[r2SCAN+rVV10] rutile TiO₂–GeO₂ with (100) superlattice ordering, alternating 7 and 1 cation planes, zero stress (remark: not checked against measurements): energy relative to 0.875 rutile TiO2 + 0.125 rutile GeO2 = 6.1 meV per formula unit
[LDA] rutile TiO₂–GeO₂ with (001) superlattice ordering, alternating 7 and 1 cation planes, zero stress (remark: not checked against measurements): energy relative to 0.875 rutile TiO2 + 0.125 rutile GeO2 = 31.3 meV per formula unit